| Compound | System | Theory | Remark | Combined contribution of all aluminum atoms to the net spin magnetisation [electrons] | Combined contribution of all fluorine atoms to the net spin magnetisation [electrons] | Combined contribution of all lanthanum atoms to the net spin magnetisation [electrons] | Combined contribution of all oxygen atoms to the net spin magnetisation [electrons] |
|---|---|---|---|---|---|---|---|
| sapphire (aluminum(III) oxide) | La-F pair (La_{Al}–F_{O}), spin-1/2 center with charge 0 and roughly C1 symmetry | r²SCAN on HSE06 geometries | this charge is never the stable one | 0.41 | 0.12 | 0.21 | 0.26 |